ordered Sn$_{0.5}$Si$_{0.5}$O$_2$ in Cmmm, -0.5% isotropic strain within the (010) plane by HSE06@PBE -> calculated smallest direct gap 4.169 eV
Hf1 O9 Sr3 Ti1 Zr1 in Amm2, external pressure of 5 GPa by DFT-LDA -> calculated smallest direct gap 2.882 eV
Ca3 P1 Sb1 in Pmm2, -1.5% isotropic strain within the (010) plane by HSE06@PBE -> calculated smallest direct gap 0.840 eV
Ge1 S2 in P4$_2$/nmc by GW (G0W0@LDA) -> calculated smallest direct gap 2.237 eV
Sr2AlTaO6 in I4/m by HSE06@PBE -> calculated smallest direct gap 5.519 eV
ordered Hf$_{0.25}$Zr$_{0.75}$O$_2$ in P-4m2, ε$_{biax}$ = +1.6% in the (001) plane, all other strains zero by GW (G0W0@PBE) -> calculated smallest direct gap 5.487 eV
ordered Ge$_{0.25}$Si$_{0.75}$O$_2$ in Pmmm by GW (G0W0@PBE) -> calculated smallest direct gap 6.643 eV
sphalerite ZnTe by GW (G0W0@PBE) -> calculated smallest direct gap 1.962 eV; vs experimental value: band gap 2.3 eV (zincblende)
S1 Se2 Y2 in P-6m2, +1% isotropic strain within the (0001) plane by GW (G0W0@PBE) -> calculated smallest direct gap 2.809 eV
Cu3 S2 Se2 V1 in Cmm2, ε$_{biax}$ = +2.4% in the (010) plane, all other strains zero by GGA-PBE -> calculated smallest direct gap 1.107 eV
ordered LiTa$_{0.5}$Nb$_{0.5}$O$_3$ in R3, +0.75% isotropic strain within the (10-10) plane by HSE06@PBE -> calculated smallest direct gap 6.071 eV
I-AuBr in I41/amd, +2% biaxial strain in the (110) plane by GGA-PBEsol -> calculated smallest direct gap 1.675 eV
cubic KCdF$_3$ in Pm-3m by LDA+U -> calculated smallest direct gap 4.607 eV
cubic perovskite CaSnO3 in Pm-3m by GW (G0W0@PBEsol) -> calculated smallest direct gap 4.590 eV
Ga1 N2 Y1 in P-4m2, +1.5% uniaxial deformation along [001] by HSE06@PBE -> calculated smallest direct gap 2.784 eV
ordered Hf$_{0.5}$Zr$_{0.5}$GeO$_4$ in I-4, ε$_{biax}$ = +3% in the (100) plane, all other strains zero by HSE06@PBE -> calculated smallest direct gap 5.487 eV